{"formula": "ordered In0.4Ga0.6As", "sg": "R3m", "xc": "PET-MAD-S 1.6+D3(BJ) (machine-learned potential)", "V/N [A^3/atom]": 24.7}
{"formula": "Ge2Si", "sg": "C2/m", "case": "+1% biaxial strain in the (001) plane, other dimensions held", "xc": "B3PW91", "theoretical smallest direct gap [eV]": 1.855}